Computed values

compound; symmetry; case; functional; surface energy [J/m2]
(11-2)-oriented KCrV2O7 surface; P2/c; half a plane of O termination above half a plane of O and O; r2SCAN+U; 0.85
pyrite-type MnTe2; Pa-3; (100) surface, ending in half a plane of Mn over Te; r2SCAN+rVV10; 0.72
(101)-oriented LaRh2Si2 surface; I4/mmm; Si termination above Rh; DFT (r2SCAN); 1.63
(10-11)-oriented La3Ir2 surface; R-3; Ir termination above La and La; DFT (r2SCAN); 0.77
Te3SeO8; P-1; (101) surface, ending in Te over O; r2SCAN+rVV10; 0.64
(110)-oriented In2Ti2O7 surface; C2/m; O termination above O and In; DFT (r2SCAN); 1.12
(0001)-oriented Y4N3 surface; R-3m; Y termination above N; r2SCAN+rVV10; 1.42
(113)-oriented Pt4Si surface; P4/nmm; 2 Pt termination above Si; DFT (r2SCAN); 1.65
KRh2P2; I4/mmm; (101) surface, ending in half a plane of K over Rh; DFT (r2SCAN); 0.97
(112)-oriented La2Pt4CuSi3 surface; P-4m2; PtSi termination above La2Pt2CuSi; DFT (r2SCAN); 1.17
(0001)-oriented MnNi3Al2 surface; P-3m1; half a plane of Ni termination above Al; DFT (r2SCAN); 2.12
PN2H (phospham); P212121; (001) surface plane, N termination above H; DFT (r2SCAN); 1.54
Sr3Al2Sn2; Immm; (101) surface, ending in half a plane of Sr over Sn; DFT (r2SCAN); 0.95
LiIO4 (lithium periodate); P21/c; (10-1) surface plane, half a plane of O termination above half a plane of O, O, O, I, 2 Li, I, O, O, 2 O, 2 O and O; DFT (r2SCAN); 0.26
(0001)-oriented Ba4Sr8Ca surface; R-3m; Ba termination above Sr, Sr, Sr, Ba and Sr; DFT (r2SCAN); 0.43
(023)-oriented α-PbO2-type tin dioxide surface; -; SnO2 termination above SnO2; DFT (r2SCAN); 1.82
BiMnS2Cl; Pnma; (001) surface, ending in Bi over SCl; DFT (r2SCAN); 0.44
AgCu3O2; R-3m; (02-21) surface, ending in O over AgCu3; DFT (r2SCAN); 0.82
(0001)-oriented Zr5Pb3Se surface; P63/mcm; half a plane of Zr2Se termination above Zr3Pb3; DFT (r2SCAN); 1.26
InTa3O9; P21/m; (001) surface, ending in 2 O over In; DFT (r2SCAN); 1.12
AgCrF4; P21/c; (100) surface, ending in half a plane of Ag over F; r2SCAN+U; 0.50
(101)-oriented TiRuSi surface; Pnma; Si termination above Ti; DFT (r2SCAN); 2.11
(001)-oriented LaAuSb2 surface; P4/nmm; half a plane of Sb termination above La; r2SCAN+rVV10; 1.01
Rh2CoSb; I4/mmm; (101) surface, ending in half a plane of Sb over Rh; DFT (r2SCAN); 1.81